With r2SCAN+U, we obtain for SrZnNiO3 in P21/m a calculated electronic band gap of 2.26 eV.
With DFT (r2SCAN), we obtain for tetragonal Hf₃Co₄Al intermetallic in P4/mmm a volume of 14.8 Å³ per atom.
Calculations on the (0001) surface of rhombohedral Zr₂AgB₃ (zirconium silver boride) in R-3m with DFT (r2SCAN) yield a WF of 3.40 eV.
Calculations on orthorhombic SrCuF₄ (strontium copper fluoride) in Pnma with DFT (r2SCAN) yield a density ρ of 4.77 g cm⁻³ and a cohesion energy of 4.56 eV per atom.
Calculations on triclinic Tc₆Ti₂Mn₃Cu₃Ca₂O₂₄ in P1 with r2SCAN+U yield a largest site-resolved magnetic moment of 4.07 μ_B, a magnetization of 0.11 T and a magnetic energy difference ΔE = E_other − EFM (lowest-energy other order) of -150 meV per magnetic atom.
With DFT (r2SCAN), we obtain for tetragonal Pt₄Si (platinum silicide) in P-42₁c a density ρ of 17.86 g cm⁻³, a formation energy with respect to competing phases of 120 meV/atom, a cohesion energy of 5.84 eV per atom and a N(EF) of 0.45 per eV per atom.
Calculations on orthorhombic TiGeNOF₉ in P2₁2₁2₁ with DFT (r2SCAN) yield a density ρ of 3.04 g cm⁻³, a formation energy with respect to competing phases of -29 meV/atom and a cohesion energy of 4.34 eV per atom.
With r2SCAN+rVV10, we obtain for In2SnSe in R3m a density ρ of 5.35 g cm⁻³, a formation energy with respect to competing phases of 131 meV/atom, a cohesion energy of 3.07 eV per atom and a N(EF) of 0.25 per eV per atom.
Calculations on triclinic AgFeO₄Se in P-1 with r2SCAN+U+rVV10 yield a largest site-resolved magnetic moment of 3.83 μ_B, a magnetization of 0.00 T and a magnetic energy difference ΔE = E_other − EFM (lowest-energy other order) of -101 meV per magnetic atom.
With DFT-PBEsol, we obtain for tetragonal MnFeH₂ (manganese iron hydride) in P4/mmm a ΔEf of -0.09 eV per atom.
With DFT (r2SCAN), we obtain for orthorhombic Mn₂Fe₃Al₃ intermetallic in Immm a net spin moment of 0.00 μB/atom.
Calculations on rhombohedral tungsten sesquioxide in R-3c with hybrid DFT (HSE06) yield a calculated electronic band gap of 0.00 eV.
Calculations on the (112) surface of tetragonal Cu₃GaTe₄ (copper gallium telluride) in I-42m with r2SCAN+rVV10 yield a surface energy per unit area of 0.61 J m⁻².
With DFT (r2SCAN), we obtain for rhombohedral Hf₂ZrNi₉ intermetallic in R-3m a density ρ of 10.67 g cm⁻³, a formation energy with respect to competing phases of 1 meV/atom, a cohesion energy of 5.50 eV per atom and a N(EF) of 0.25 per eV per atom.
Calculations on Fe2GaCrO6 in Pna21 with r2SCAN+U yield a net spin moment of 0.00 μB/atom.
With r2SCAN+U, we obtain for the (111) alpha-manganese sulphate surface a surface energy per unit area of 0.53 J m⁻².
With DFT (r2SCAN), we obtain for FeNbTe2 in P3m1 a ΔEf of -0.32 eV per atom.
With r2SCANh, we obtain for half-Heusler NiZrSi a ΔEf of -0.92 eV per atom.
With DFT (r2SCAN), we obtain for triclinic LaAu₂InO₄ (lanthanum gold indium oxide) in P-1 a density ρ of 8.81 g cm⁻³, a formation energy with respect to competing phases of 113 meV/atom and a cohesion energy of 4.79 eV per atom.
Calculations on Co3Ga2 in R-3m with r2SCAN+DMFT at 600 K with a fixed double counting yield a magnetic-ion contribution to the states at the poorer edge of the DMFT gap (0 if there is no gap or a wide band sets it) of 0.00 %.
With DFT (r2SCAN), we obtain for orthorhombic Zr₄PtSi₄ (zirconium platinum silicide) in Amm2 a density ρ of 7.19 g cm⁻³, a formation energy with respect to competing phases of 10 meV/atom, a cohesion energy of 6.29 eV per atom and a N(EF) of 0.52 per eV per atom.
Calculations on tetragonal Zr₂WB₂ (zirconium tungsten boride) in P4/mbm with DFT (r2SCAN) yield a ΔEf of -0.54 eV per atom.
With DFT (r2SCAN), we obtain for orthorhombic CaZnUO₅ (calcium zinc uranium oxide) in Pmmn a volume of 12.7 Å³ per atom.
Calculations on InB in C2/m with the learned potential PET-MAD, at its own relaxed structure and not DFT's yield a mean atomic volume of the MLFF-optimized structure of 18.13 Å³ per atom, an E_f (MLIP energies, MLIP-relaxed geometries) of 0.221 eV per atom and a ΔE_MLIP vs. competing phases (all phases MLIP-relaxed) of 221 meV/atom.
Calculations on Sr2NbVO6 in I41/amd with DFT (r2SCAN) yield a shear modulus of 107 GPa and a Young's modulus of 266 GPa.
With DFT (r2SCAN), we obtain for VBe12 in I4/mmm a volume of 8.3 Å³ per atom.
With r2SCAN+DMFT at 600 K with a fixed double counting, paramagnetic, we obtain for cubic Co₃RhIn₄ intermetallic in Im-3m (double counting: fixed, bands: r2scan, kelvin: 600) an Eg (DMFT, paramagnetic) of 0.0 eV, a largest long-time local moment (z component, paramagnetic DMFT) of 0.48 μ_B and a max. local √⟨m_z²⟩ (DMFT) of 1.45 μ_B.
With DFT (r2SCAN), we obtain for Ni2AlZr2N5 in R3m a ΔEf of -0.99 eV per atom.
With DFT (r2SCAN), we obtain for orthorhombic Sr₅O₃ (strontium oxide) in Cmcm a ΔEf of -2.20 eV per atom.
Calculations on rhombohedral HfFeZn₂ intermetallic in R-3m with DFT (r2SCAN) (remark: the magnetic order is undecided) yield a largest site-resolved magnetic moment of 2.69 μ_B, a magnetization of 0.07 T and an abs(P(EF)) of 3 %.
With DFT (r2SCAN), we obtain for Ba4Mn2ScSbO10F in I41md a shear modulus of 75 GPa and a Young's modulus of 187 GPa.
Calculations on trigonal Ge₂Sb₂Te₂Se₃ in P3m1 with vdW-DF3-opt2 yield a volume of 27.0 Å³ per atom.